Simulation summary

Li2In3GaAs2Te2Se2 (space group P-4m2) was studied in r²SCAN+rVV10, where its E_f equals -0.67 eV per atom.